Calculated properties

| crystal | space group | method | result |
|---|---|---|---|
| IrMn2O6 | Pnnm | r2SCAN+U | quadrupole asymmetry parameter for manganese 0.12; principal EFG component V_zz at the Ir site -21.4 ×10²¹ V/m²; quadrupole asymmetry parameter for iridium 0.39 |
| PtPdNi2Mn | P21/m | DFT-r2SCAN | quadrupole asymmetry parameter for palladium 0.56 |
| HfAu2Zn8 | Immm | DFT-r2SCAN | quadrupole asymmetry parameter for hafnium 0.44; principal EFG component V_zz at the Au site -13.1 ×10²¹ V/m²; quadrupole asymmetry parameter for gold 0.08 |
| Ir3Mg3Y2La | Amm2 | DFT-r2SCAN | quadrupole asymmetry parameter for lanthanum 0.54 |